ordered Al0.5Ga0.5Se (Cm)
functional: HSE06+D3
volume: 25 Å³ per atom

Ag4SiGeSe2Te4 (Cm)
functional: DFT (PBEsol)
formation energy: -0.1 eV per atom